{"formula": "amorphous InGaZnO4 generated with a cooling rate of 3 K/ps", "case": "O atom (neighbours Ga at 1.84 Å (which has 5 O), Zn at 2.01 Å (4 O), In at 2.13 Å (6 O), In at 2.30 Å (5 O); 3.32 Å from the defect) at an O vacancy holding one H (charge -1; as H on metal; the missing O was bonded to 2 In and 1 Ga; nearest metals Ga at 1.7 Å, In at 1.8 Å, In at 2.2 Å, Ga at 3.3 Å and Zn at 3.5 Å)", "xc": "HSE06 on r²SCAN geometries", "remark": "such values missed their lab check; a learned potential made the glass; it may ionize in a larger cell; metals trap two of the electrons, and in HSE06 such forms are almost never as stable as charge +1", "C_Q (e²qQ/h) of ¹⁷O [MHz]": -3.12, "quadrupole asymmetry parameter η": 0.37}